Computed values

Task: estimate the DFT (r2SCAN) result for Ti2W2N3 (I4/mmm).
Answer: incompressibility 327 GPa

Q: What does DFT (r2SCAN) give for the (112) facet of AgBiF4 (I4_1/amd)?
A: The surface energy γ is 0.3 J/m².